Calculated properties

tetragonal AgPtTi₄ in No. 123 / PET-OMat-S (machine-learned potential) / lowest zone-centre optic mode frequency (negative when imaginary) 77.18 cm⁻¹
tetragonal VTi₂ZrGe₂ in No. 99 / r²SCAN / atomic volume 16.7 A^3/atom
rhombohedral Ge₃Si₁₁ in No. 160 / r²SCAN / formation energy from the elements 0.01 eV/atom
Sr2LuBiO6 in C2/m / AM05 / electron effective mass m* 0.44 mₑ